WC gives Cl(S) in AuLaS₂ (space group Pnnm, No. 58) (1 in 16) (remark: doubtful: it includes the strain energy of another functional's geometry) a substitutional energy of 0.4 eV. rVV10 predicts that Lu(Hf) in HfS₄V (space group P3̄m1, No. 164) (1 in 6) has a substitutional energy of 0.6 eV. PBEsol gives Se(S) (site 2 of 2) in As₂PS₃Y₆ (space group P1̄, No. 2) (1 in 9) a substitutional energy of 0.5 eV. PET-OMAD-S (machine-learned potential) gives Pb substituting for Sn in ZrCuSn (space group P-6m2) (1 in 12) a substitutional energy of 0.9 eV. LDA predicts that Sn(Al) (site 1 of 3) in AgAl₅ (space group P4/mmm, No. 123) (1 in 20) (remark: doubtful: it includes the strain energy of another functional's geometry) has a substitutional energy of 0.7 eV. r2SCAN predicts that As substituting for O (site 3 of 5) in K2MgH4Cr2O10 (space group P-1) (1 in 20) (remark: doubtful: it includes the strain energy of another functional's geometry) has a substitutional energy of 5.2 eV. r2SCAN+SOC predicts that W(Nb) in Mo₄Nb₃ (space group R3̄, No. 148) (1 in 12) (remark: doubtful: it includes the strain energy of another functional's geometry) has a substitutional energy of 0.1 eV. r2SCAN+rVV10+SOC predicts that Bi(S) in β-GaS (space group P6₃/mmc, No. 194) (1 in 16) (remark: doubtful: it includes the strain energy of another functional's geometry) has a substitutional energy of 3.0 eV. HSE06 predicts that Sc substituting for Zr (site 1 of 3) in Zr6TiC7 (space group C2/m) (1 in 18) has a substitutional energy of 1.2 eV. PET-OMat-S (machine-learned potential) gives Ni(Au) in Au₂CaMg₂ (space group P2/m, No. 10) (1 in 12) a substitutional energy of 1.3 eV. PET-MAD-S 1.6 (machine-learned potential) predicts that Au(Zn) in zinc blende PoZn (1 in 16) has a substitutional energy of 1.2 eV. MACE-MPA-0 (machine-learned potential) predicts that As(S) (next to 1 Re and 2 W) in a sheet of ReS₆TaW (1 in 30) has a substitutional energy of 0.8 eV. TM gives Ru(In) (site 1 of 2) in bixbyite In₂O₃ (space group Ia3̄, No. 206) (1 in 16) (remark: doubtful: it includes the strain energy of another functional's geometry) a substitutional energy of 2.9 eV. HSE06 gives C(N) (next to 2 Ru) in La₂N₃Ru (space group Immm, No. 71) (1 in 15) a substitutional energy of 1.4 eV. HSE06 predicts that Zn(Ni) in CuNiP₂Sr (space group I4̄m2, No. 119) (1 in 5) has a substitutional energy of 0.6 eV. PBEsol predicts that Ge substituting for Si in ZrPdSi (space group Pnma) (1 in 8) has a substitutional energy of 0.3 eV. AM05 gives Ag(Ni) in MgNi₂ (space group Fd3̄m, No. 227) (1 in 16) (remark: doubtful: it includes the strain energy of another functional's geometry) a substitutional energy of 0.7 eV. GAM predicts that Fe(Ni) in B₂NiO₆Si (space group R3̄, No. 148) (1 in 7) (remark: doubtful: it includes the strain energy of another functional's geometry) has a substitutional energy of -0.8 eV. optB88-vdW predicts that Si substituting for Ga in Ba2GaSn6 (space group Fm-3m) (1 in 4) (remark: doubtful: it includes the strain energy of another functional's geometry) has a substitutional energy of 1.1 eV. PET-OMat-S+D3(BJ) (machine-learned potential) predicts that Ag(Li) (site 2 of 2) in hexagonal LiO (space group P6₃/mmc, No. 194) (1 in 16) has a substitutional energy of 6.0 eV. OFR2 predicts that Ag(Ta) in MAX-phase CGaTa₂ (1 in 16) (remark: doubtful: it includes the strain energy of another functional's geometry) has a substitutional energy of 3.0 eV. r2SCAN gives Ta(Nb) (16-fold site) in Nb (space group P6₃/mmc, No. 194) (1 in 36) a substitutional energy of 0.0 eV. r2SCAN+D3(BJ) gives Ag(Mg) in Cd₂HgMgTe₄ (space group Pm, No. 6) (1 in 4) (remark: doubtful) a substitutional energy of 2.5 eV. HSE06 gives Al substituting for Si in Hf3Si2 (space group P4/mbm) (1 in 12) a substitutional energy of 1.3 eV.